{"formula": "a (10-15) grain boundary in Ru with O in hole 1 and C for its roomy atom and S for its tight atom", "xc": "PET-MAD (a learned potential)", "average segregation energy per defect [eV]": -1.04, "grain boundary energy per unit area [J/m²]": 0.178, "excess volume ΔV/A [Å]": 1.01}
{"formula": "oxygen on Al(111) at -4.9% strain", "xc": "HSE06 (our DFT code, free layers: 2, k points: 12, layers: 4, vacuum ang: 17)", "adsorption energy of atomic oxygen at 1/4 monolayer coverage [eV]": -4.30, "oxygen adsorption energy for the coverage step from 1/4 to 1/2 ML [eV]": -4.27, "E_ads(O) from 1/2 to 1 ML [eV]": -4.53, "change in surface work function upon adsorption of 1/4 ML [eV]": 0.02}
{"formula": "Si¹⁺–O–C hop of germanium, with carbon in place of Si²⁺, in model A of the interface between (110) silicon and SiO2 (crossing path 10, Si–O–Si bond angle of 139°) subjected to +4.2% strain", "xc": "HSE", "site energy difference (final site minus initial site) [eV]": -1.21, "activation barrier E_a for the diffusion jump [eV]": 1.81}
{"formula": "wide model 9 of the a-Ti0.50(Si,Ge)0.50/Si0.5Ge0.5 interface with C_Ge in plane 2 (site 5, first shell of 3 Ge and 1 Si)", "xc": "a tunnelling model on HSE06 (our DFT code, unrelaxed)", "log base 10 of the area-specific contact resistance in Ω cm²": -8.51}
{"formula": "Al substituting for Si in atomic layer 2 of the interface between amorphous Ti0.50Si0.50 and Si (site 3, coordinated by 1 Ti and 4 Si, sample 7)", "xc": "HSE06+SOC", "bulk-to-site segregation energy [eV]": -1.38, "electron SBH shift [eV]": 0.270}
{"formula": "oxygen on the (111) face of silver subjected to +6.5% strain", "xc": "r²SCAN (our DFT code, free layers: 2, k points: 12, layers: 6)", "adsorption energy of atomic oxygen at 1/4 monolayer coverage [eV]": -0.844, "change in surface work function upon adsorption of 1/4 ML [eV]": 1.1}
{"formula": "Σ19(116) grain boundary in Mo (second configuration) with a vacancy at the loose site in a 3-fold supercell", "xc": "PET-MAD (a learned potential)", "average segregation energy per defect [eV]": -0.528, "grain boundary energy per unit area [J/m²]": 2.45, "excess volume ΔV/A [Å]": 0.198}
{"formula": "Ru (11-21) grain boundary with C at interstitial site 1 and B at interstitial site 2", "xc": "r²SCAN (our DFT code, on a learned potential's structure)", "area-specific resistance (ASR) [fΩ m²]": 0.9518}
{"formula": "Ru (11-23) GB with S at both interstitial site 2 and the large-volume substitutional site", "xc": "PET-MAD (a learned potential)", "average segregation energy per defect [eV]": -1.42, "grain boundary energy per unit area [J/m²]": -0.0198, "excess volume ΔV/A [Å]": 1.09}
{"formula": "O2 on a monolayer of Pd on Pt(111), bare", "xc": "HSE06 (VASP)", "ΔE‡(O2 dissociation) [eV]": 0.72, "O2 dissociative adsorption energy E_ads [eV]": -2.06, "work function prior to adsorption of O2 [eV]": 5.19}
{"formula": "oxygen chemisorbed on a one-atom-thick aluminum overlayer on the (111) face of silver", "xc": "r²SCAN (our DFT code, four layers)", "adsorption energy of atomic oxygen at 1/4 monolayer coverage [eV]": -4.58, "oxygen adsorption energy for the coverage step from 1/4 to 1/2 ML [eV]": -4.70, "E_ads(O) from 1/2 to 1 ML [eV]": -5.68, "change in surface work function upon adsorption of 1/4 ML [eV]": -0.21}
{"formula": "H hopping along Si³⁺-Si³⁺-O at a Si(110)/SiO2 interface, model H (entry 10: Si-Si 2.32 Å, Si-O-Si 122°) at +3.0% strain", "xc": "PET-MAD (a learned potential)", "site energy difference (final site minus initial site) [eV]": -1.03, "activation barrier E_a for the diffusion jump [eV]": 2.11}
{"formula": "B hopping along O-Si⁴⁺-NH(for O) at a thick rough Si(001)/SiO2 interface, model C (around 25: Si-O-Si 136° and 142°) with charge +1", "xc": "PET-MAD (a learned potential)", "site energy difference (final site minus initial site) [eV]": -1.13, "activation barrier E_a for the diffusion jump [eV]": 1.72}
{"formula": "Σ5(310) grain boundary in copper with one carbon atom in interstice 1 and another replacing the host atom at the spacious site, in a 2-fold supercell", "xc": "PET-MAD (a learned potential)", "average segregation energy per defect [eV]": -0.879, "grain boundary energy per unit area [J/m²]": 0.252, "excess volume ΔV/A [Å]": 0.637}
{"formula": "Si hopping along C(for Si³⁺)-O-Si⁴⁺ at a Si(001)/SiO2 interface, model B (across 1: Si-O-Si 123°)", "xc": "HSE06 (CP2K, on relaxed structures, test path: True)", "site energy difference (final site minus initial site) [eV]": 2.04, "activation barrier E_a for the diffusion jump [eV]": 3.25}
{"formula": "Σ27(115) grain boundary in Cu with substitutional S at the tight site", "xc": "r²SCAN (our DFT code, relaxing)", "average segregation energy per defect [eV]": -0.51, "grain boundary energy per unit area [J/m²]": 0.311, "excess volume ΔV/A [Å]": 1.34}